antiperovskite Sr3SnO (space group Pm-3m), holes / r²SCAN with spin–orbit coupling (remark: The undoped crystal's own electrons and holes change the coefficient by 10 μV/K or more up to 10¹⁹ per cm³ at 300 K, up to 10¹⁹ at 600 K and up to 10²⁰ at 900 K, and the second set's often at heavier doping and lower temperature too. Those values hang on the gap, and on giving electrons and holes the same relaxation time. r2SCAN usually makes a gap too narrow. HSE06 gives these bands no gap) / Seebeck coefficient at 600 K (doping 1e+18 per cm³): 8 μV/K / Seebeck coefficient at 600 K (doping 1e+19 per cm³): 82 μV/K / Seebeck coefficient at 600 K (doping 1e+20 per cm³): 86 μV/K
rhombohedral Bi$_2$Se$_6$Sn$_3$ (space group R$\bar{3}$m), negative charge carriers (e⁻) / r²SCAN with spin–orbit coupling (remark: The undoped crystal's own electrons and holes change the coefficient by 10 μV/K or more up to 10²⁰ per cm³ at 300 K, up to 10²⁰ at 600 K and up to 10²⁰ at 900 K, and the second set's often at heavier doping and lower temperature too. Those values, of which some even have their sign reversed, hang on the overlap, and on giving electrons and holes the same relaxation time. r2SCAN can close a real gap. HSE06 gives these bands a gap of 0.06 eV) / Seebeck coefficient at 600 K (doping 1e+18 per cm³): 102 μV/K / Seebeck coefficient at 600 K (doping 1e+19 per cm³): 91 μV/K / Seebeck coefficient at 600 K (doping 1e+20 per cm³): -19 μV/K
Bi2MgHfO6 (space group R3), electrons / r²SCAN with spin–orbit coupling / Seebeck coefficient at 600 K (doping 1e+18 per cm³): -647 μV/K / Seebeck coefficient at 600 K (doping 1e+19 per cm³): -449 μV/K / Seebeck coefficient at 600 K (doping 1e+20 per cm³): -256 μV/K / Seebeck coefficient at 600 K (doping 1e+21 per cm³): -92 μV/K
rhombohedral CuO$_3$P (space group R$\bar{3}$), negative charge carriers (e⁻) / r²SCAN with spin–orbit coupling / Seebeck coefficient at 600 K (doping 1e+18 per cm³): -576 μV/K / Seebeck coefficient at 600 K (doping 1e+19 per cm³): -379 μV/K / Seebeck coefficient at 600 K (doping 1e+20 per cm³): -190 μV/K / Seebeck coefficient at 600 K (doping 1e+21 per cm³): -45 μV/K
monoclinic Cd$_3$SSe$_2$ (space group Cc), negative charge carriers (e⁻) / r²SCAN with spin–orbit coupling / Seebeck coefficient at 600 K (doping 1e+18 per cm³): -314 μV/K / Seebeck coefficient at 600 K (doping 1e+19 per cm³): -139 μV/K / Seebeck coefficient at 600 K (doping 1e+20 per cm³): -44 μV/K
orthorhombic BF$_4$In (space group Pmn2$_1$), negative charge carriers (e⁻) / r²SCAN with spin–orbit coupling / Seebeck coefficient at 600 K (doping 1e+18 per cm³): -677 μV/K / Seebeck coefficient at 600 K (doping 1e+19 per cm³): -480 μV/K / Seebeck coefficient at 600 K (doping 1e+20 per cm³): -287 μV/K / Seebeck coefficient at 600 K (doping 1e+21 per cm³): -119 μV/K
orthorhombic S$_4$Y$_2$Zn (space group Pnma), negative charge carriers (e⁻) / r²SCAN with spin–orbit coupling / Seebeck coefficient at 600 K (doping 1e+18 per cm³): -659 μV/K / Seebeck coefficient at 600 K (doping 1e+19 per cm³): -462 μV/K / Seebeck coefficient at 600 K (doping 1e+20 per cm³): -270 μV/K / Seebeck coefficient at 600 K (doping 1e+21 per cm³): -98 μV/K
tetragonal Al$_2$Te$_5$ (space group I4/m), p-type transport / r²SCAN with spin–orbit coupling (remark: The undoped crystal's own electrons and holes change the coefficient by 10 μV/K or more up to 10¹⁸ per cm³ at 900 K, and the second set's often at heavier doping and lower temperature too. Those values hang on the gap, and on giving electrons and holes the same relaxation time. r2SCAN usually makes a gap too narrow. HSE06 gives these bands a gap of 1.58 eV) / Seebeck coefficient at 600 K (doping 1e+18 per cm³): 717 μV/K / Seebeck coefficient at 600 K (doping 1e+19 per cm³): 519 μV/K / Seebeck coefficient at 600 K (doping 1e+20 per cm³): 321 μV/K / Seebeck coefficient at 600 K (doping 1e+21 per cm³): 128 μV/K
monoclinic Ge$_4$S$_3$Se (space group Pm), p-type transport / r²SCAN with spin–orbit coupling (remark: The undoped crystal's own electrons and holes change the coefficient by 10 μV/K or more up to 10¹⁹ per cm³ at 900 K, and the second set's often at heavier doping and lower temperature too. Those values hang on the gap, and on giving electrons and holes the same relaxation time. r2SCAN usually makes a gap too narrow. HSE06 gives these bands a gap of 1.05 eV) / Seebeck coefficient at 600 K (doping 1e+18 per cm³): 639 μV/K / Seebeck coefficient at 600 K (doping 1e+19 per cm³): 445 μV/K / Seebeck coefficient at 600 K (doping 1e+20 per cm³): 259 μV/K / Seebeck coefficient at 600 K (doping 1e+21 per cm³): 112 μV/K
orthorhombic Ag$_2$CdS$_2$Se$_2$Sn (space group Fmm2), p-type transport / r²SCAN with spin–orbit coupling (remark: The undoped crystal's own electrons and holes change the coefficient by 10 μV/K or more up to 10¹⁹ per cm³ at 600 K and up to 10²⁰ at 900 K, and the second set's often at heavier doping and lower temperature too. Those values, of which some even have their sign reversed, hang on the gap, and on giving electrons and holes the same relaxation time. r2SCAN usually makes a gap too narrow. HSE06 gives these bands a gap of 0.91 eV) / Seebeck coefficient at 600 K (doping 1e+18 per cm³): 25 μV/K / Seebeck coefficient at 600 K (doping 1e+19 per cm³): 418 μV/K / Seebeck coefficient at 600 K (doping 1e+20 per cm³): 260 μV/K / Seebeck coefficient at 600 K (doping 1e+21 per cm³): 125 μV/K
Ba2OTe (space group P4/nmm), electrons / r²SCAN with spin–orbit coupling / Seebeck coefficient at 600 K (doping 1e+18 per cm³): -479 μV/K / Seebeck coefficient at 600 K (doping 1e+19 per cm³): -284 μV/K / Seebeck coefficient at 600 K (doping 1e+20 per cm³): -114 μV/K
orthorhombic BiInO$_3$ (space group Pna2$_1$), p-type transport / HSE06 with spin–orbit coupling / Seebeck coefficient at 600 K (doping 1e+18 per cm³): 819 μV/K / Seebeck coefficient at 600 K (doping 1e+19 per cm³): 620 μV/K / Seebeck coefficient at 600 K (doping 1e+20 per cm³): 422 μV/K / Seebeck coefficient at 600 K (doping 1e+21 per cm³): 223 μV/K
CuAg2PTe4 (space group I-4), positive charge carriers (holes) / r²SCAN with spin–orbit coupling (remark: The undoped crystal's own electrons and holes change the coefficient by 10 μV/K or more up to 10¹⁹ per cm³ at 300 K, up to 10²⁰ at 600 K and up to 10²⁰ at 900 K, and the second set's often at heavier doping and lower temperature too. Those values hang on the overlap, and on giving electrons and holes the same relaxation time. r2SCAN can close a real gap. HSE06 gives these bands a gap of 0.37 eV) / Seebeck coefficient at 600 K (doping 1e+18 per cm³): 14 μV/K / Seebeck coefficient at 600 K (doping 1e+19 per cm³): 31 μV/K / Seebeck coefficient at 600 K (doping 1e+20 per cm³): 117 μV/K / Seebeck coefficient at 600 K (doping 1e+21 per cm³): 75 μV/K
orthorhombic Ca$_3$MgO$_4$ (space group Pmmm), negative charge carriers (e⁻) / HSE06 with spin–orbit coupling / Seebeck coefficient at 600 K (doping 1e+18 per cm³): -582 μV/K / Seebeck coefficient at 600 K (doping 1e+19 per cm³): -387 μV/K / Seebeck coefficient at 600 K (doping 1e+20 per cm³): -210 μV/K / Seebeck coefficient at 600 K (doping 1e+21 per cm³): -85 μV/K
tetragonal GeO$_4$Si (space group I$\bar{4}$), negative charge carriers (e⁻) / r²SCAN with spin–orbit coupling / Seebeck coefficient at 600 K (doping 1e+18 per cm³): -504 μV/K / Seebeck coefficient at 600 K (doping 1e+19 per cm³): -308 μV/K / Seebeck coefficient at 600 K (doping 1e+20 per cm³): -132 μV/K
orthorhombic HfN$_4$Zr$_2$ (space group Cmcm), p-type transport / r²SCAN with spin–orbit coupling (remark: The undoped crystal's own electrons and holes change the coefficient by 10 μV/K or more up to 10¹⁸ per cm³ at 300 K, up to 10¹⁹ at 600 K and up to 10²⁰ at 900 K, and the second set's often at heavier doping and lower temperature too. Those values, of which some even have their sign reversed, hang on the gap, and on giving electrons and holes the same relaxation time. r2SCAN usually makes a gap too narrow. HSE06 gives these bands a gap of 0.71 eV) / Seebeck coefficient at 600 K (doping 1e+18 per cm³): -52 μV/K / Seebeck coefficient at 600 K (doping 1e+19 per cm³): 188 μV/K / Seebeck coefficient at 600 K (doping 1e+20 per cm³): 236 μV/K / Seebeck coefficient at 600 K (doping 1e+21 per cm³): 87 μV/K